{"formula": "Ni3Au3Sn2", "sg": "Amm2", "case": "in the Ni3Cu3Sn2 lattice", "xc": "GGA-PBEsol", "mean distance to the nearest neighbour [Å]": 2.543, "mean distance from the Au site to its 12 nearest neighbours [Å]": 2.656}
{"formula": "Nb3WO8", "sg": "C2/m", "case": "+1.5% [010] uniaxial strain, lateral dimensions fixed", "xc": "GGA-PBEsol", "mean distance to the nearest neighbour [Å]": 2.008, "shortest distance from O to its first shell of neighbours [Å]": 1.975, "longest distance from O to its first shell of neighbours [Å]": 2.084}
{"formula": "NiSi2", "sg": "Fm-3m", "case": "+3% (001) biaxial strain, out-of-plane dimension fixed", "xc": "GGA-PBE", "mean distance to the nearest neighbour [Å]": 2.404, "shortest distance from Si to its first shell of neighbours [Å]": 2.404, "longest distance from Si to its first shell of neighbours [Å]": 2.404}
{"formula": "In3GaSe3S", "case": "free-standing 2D crystal, biaxial in-plane strain ε = +2.4%", "xc": "GGA-PBE", "mean distance to the nearest neighbour [Å]": 2.588, "height between the outermost atoms [Å]": 5.212, "shortest distance from Ga to its first shell of neighbours [Å]": 2.524, "longest distance from Ga to its first shell of neighbours [Å]": 2.671}